Computed values

- amorphous In-Ga-Zn oxide (In:Ga:Zn = 2:1:3), Zn atom (neighbours O at 1.97, 1.97, 1.98 and 2.11 Å; nearest metal Ga at 2.95 Å), defect-free, quenched sample 3: r²SCAN ΔSCF (remark: not checked against measurements; a learned potential made the glass) Zn 2p XPS binding energy shift vs. the mean over Zn atoms in the defect-free film -0.03 eV
- amorphous indium-zinc oxide (1:1 In:Zn), Zn atom (neighbours O at 1.82, 1.86 and 2.00 Å; nearest metal Zn at 2.81 Å; 2.62 Å from the defect) at an O vacancy (charge +2; the missing O was bonded to 1 In and 3 Zn; nearest metals In at 1.9 Å, Zn at 2.2 Å, Zn at 2.6 Å, Zn at 3.0 Å and Zn at 3.3 Å): LAK ΔSCF on r²SCAN geometries (remark: not checked against measurements; a learned potential made the glass; includes a lasting rearrangement of the glass; without the cell's charged background, about 0.2 eV higher per unit of positive charge) Zn 2p XPS binding energy shift vs. the mean over Zn atoms in the defect-free film 0.60 eV
- amorphous In-Zn oxide (In:Zn = 1:3), Zn atom (neighbours O at 2.04, 2.07, 2.09, 2.12 and 2.12 Å; nearest metal Zn at 2.99 Å), defect-free, quenched sample 7: LAK ΔSCF on r²SCAN geometries (remark: not checked against measurements; a learned potential made the glass) Zn 2p XPS binding energy shift vs. the mean over Zn atoms in the defect-free film -0.02 eV
- amorphous gallium-zinc oxide (1:5 Ga:Zn), Zn atom (with a share of the trapped electrons; neighbours O at 1.92 and 2.07 Å; nearest metal Zn at 2.42 Å; 2.49 Å from the defect) at interstitial H (charge -1; as a hydroxyl; nearest metals Zn at 2.5 Å, Zn at 2.5 Å, Zn at 2.6 Å, Zn at 2.6 Å and Zn at 2.9 Å): HSE06 ΔSCF on r²SCAN geometries (remark: not checked against measurements; a learned potential made the glass; it may ionize in a larger cell; metals trap two of the electrons, and in HSE06 such forms are almost never as stable as charge +1; includes a lasting rearrangement of the glass; without the cell's charged background, about 0.2 eV higher per unit of positive charge) Zn 2p XPS binding energy shift vs. the mean over Zn atoms in the defect-free film 0.02 eV